Computed values

According to DFT-PBEsol, strontium peroxide (Pnma) (+1% equibiaxial strain in (010)) has a longest distance from Sr to its first shell of neighbours of 2.541 Å and a strain normal to the (010) plane of -0.386 %.
According to DFT-HSE06, strontium trisulfide (Aea2) (-2.4% equibiaxial strain in (001)) has a longest distance from Sr to its first shell of neighbours of 3.594 Å and a strain normal to the (001) plane of 3.365 %.
At the DFT-r2SCAN level, Al2 Ge2 Sr3 (Immm) (-2.25% equibiaxial strain in (100)) shows a longest distance from Sr to its first shell of neighbours of 3.554 Å and a strain normal to the (100) plane of 0.809 %.
According to DFT-r2SCAN, layered perovskite strontium pyroniobate (Cmc21) has a longest distance from Sr to its first shell of neighbours of 3.035 Å.
According to DFT-r2SCAN, orthorhombic SrCuO2 has a longest distance from Sr to its first shell of neighbours of 2.671 Å.
According to DFT-PBEsol, SrP6 (Fddd) has a longest distance from Sr to its first shell of neighbours of 3.253 Å.
At the DFT-HSE06 level, Ba1 F6 Pb1 Sr1 (Imm2) (-1% uniaxial deformation along [100]) shows a longest distance from Sr to its first shell of neighbours of 2.552 Å and a mean transverse strain of 0.320 %.
At the DFT-r2SCAN level, Cr1 Fe1 O6 Sr4 (C2/m) (+0.8% uniaxial deformation along [001]) shows a longest distance from Sr to its first shell of neighbours of 2.655 Å and a mean transverse strain of -0.179 %.